First-principles data

Crystal; Space group; Case; Functional; Remark; Result
MgSiAs₂(001)/InP(100), coincidence cell 2; -; -; r2SCAN+rVV10 with dielectric-dependent hybrid r2SCAN band edges; not checked against measurements; valence offset (film less substrate) 0.03 eV
CaIn6Ga; P4/mmm; -; r2SCAN meta-GGA; -; energy above hull 80 meV/atom
intermetallic BaPdAuGa₂; P4/nmm; -; r2SCAN meta-GGA; -; "field gradient Vzz (Au) -4.19 ×10²¹ V/m²; field gradient's asymmetry (Au) 0.00"
Bi₂Te₃(0001)/rhombohedral Ga₂O₃(0001); -; -; r2SCAN+rVV10 with HSE06 band edges; -; "valence offset (film less substrate) 2.06 eV; conduction offset (film less substrate) -2.49 eV"
non-crystalline Sb₂₁Se₇₉; -; -; r2SCAN+rVV10; -; "mean Born charge (Sb) 2.66 e; mean Born charge (Se) -0.70 e"
RbHgScTe₃ (rubidium mercury scandium telluride); Cmcm; -; r2SCAN+rVV10; -; "field gradient Vzz (Hg) -11.7 ×10²¹ V/m²; field gradient's asymmetry (Hg) 0.86"
intermetallic Ca₂IrSn₂; C2/m; -; r2SCAN meta-GGA; -; "field gradient Vzz (Ir) 16.1 ×10²¹ V/m²; field gradient's asymmetry (Ir) 0.37; quadrupole coupling size (Ir) 317 MHz; highest NQR line (Ir) 162 MHz"
YIrPtGe₂ (yttrium iridium platinum germanide); P4/nmm; -; r2SCAN meta-GGA; -; "field gradient Vzz (Ir) 4.50 ×10²¹ V/m²; field gradient's asymmetry (Ir) 0.00; quadrupole coupling size (Ir) 88.8 MHz; highest NQR line (Ir) 44.4 MHz"
filled skutterudite CeOs₄As₁₂; -; Mössbauer signal from 189Os nuclei; r2SCAN meta-GGA; -; "quadrupole coupling (Os) 10.83 mm/s; field gradient Vzz (Os) 15.2 ×10²¹ V/m²; field gradient's asymmetry (Os) 0.00"
IrAl6Ge2; P-62m; -; r2SCAN meta-GGA; -; "field gradient Vzz (Ir) 15.0 ×10²¹ V/m²; field gradient's asymmetry (Ir) 0.00; quadrupole coupling size (Ir) 296 MHz; highest NQR line (Ir) 148 MHz"
intermetallic FeRu₄ZnGa₂; P4/mmm; -; r2SCAN+SOC; -; "orbital moments (spins along b, Fe) 0.055 μB; orbital moments (spins along b, Ru) -0.002 μB"
Ti₃PdPt₂Zn₂Al; Amm2; -; r2SCAN meta-GGA; -; "field gradient Vzz (Pt) 18.3 ×10²¹ V/m²; field gradient's asymmetry (Pt) 0.07"
rhombohedral LaAlO3; R-3c; Sr on La's site next to a vacancy of O; PBE0; a level of Sr_La–v_O may be missing; "transition level above valence band (+2/+1) 0.38 eV; transition level above valence band (+1/0) 4.13 eV; transition level above valence band (0/-1) 4.55 eV"
Li₄CuOsO₆ (lithium copper osmium oxide); C2; -; r2SCAN+U; -; "quadrupole coupling size (Os) 310 MHz; highest NQR line (Os) 156 MHz"
Ba₂Al₂O₅ (barium aluminum oxide); Imma; O self-interstitial, in the growth that favours it most; r2SCAN with HSE06 band edges; "further charges may be stable; The perfect crystal gains by a distortion that a defect or a carrier set off in another calculation, so it is probably unstable at 0 K, and these numbers are for the undistorted form"; formation energy with Fermi level in mid gap -0.51 eV
MgSc₂Nb₃N₆ (magnesium scandium niobium nitride); C2/m; -; r2SCAN meta-GGA; -; daylight through a 10 nm film 44 %
AuIrF₆ (gold iridium fluoride); P-1; Mössbauer signal from 197Au nuclei; r2SCAN meta-GGA; -; "quadrupole splitting (Au) -1.89 mm/s; field gradient Vzz (Au) -17.3 ×10²¹ V/m²; field gradient's asymmetry (Au) 0.42"
Tl₂AgHg₂Br₈ (thallium silver mercury bromide); C2/m; -; r2SCAN+rVV10; -; "quadrupole coupling size (Hg) 460 MHz; highest NQR line (Hg) 231 MHz"
NiRuIr2; P4/mmm; 193Ir Mössbauer spectrum; r2SCAN meta-GGA; -; "quadrupole splitting (Ir) 1.04 mm/s; field gradient Vzz (Ir) 6.71 ×10²¹ V/m²; field gradient's asymmetry (Ir) 0.00"
Li2HfO3; C2/c; Al on Hf's site, in the growth that favours it most; r2SCAN with HSE06 band edges; -; formation energy with Fermi level in mid gap -0.09 eV
intermetallic In₅Al; Cm; -; r2SCAN meta-GGA; -; energy above hull 85 meV/atom
ordered CuBSe₁.₅S₀.₅; C2; -; r2SCAN meta-GGA; -; hole polaron mass 0.48 m_e
intermetallic MoCo₂Rh; Cmcm; -; r2SCAN+SOC; -; "magnetic anisotropy constant 0.27 MJ/m³; magnetic anisotropy energy 0.042 meV per magnetic atom"
Na₂ZnGeO₄; Pc; -; r2SCAN meta-GGA; -; "rms displacement along one axis at 298 K (Na) 0.119 Å; rms displacement along one axis at 298 K (Zn) 0.091 Å; rms displacement along one axis at 298 K (Ge) 0.079 Å; rms displacement along one axis at 298 K (O) 0.103 Å"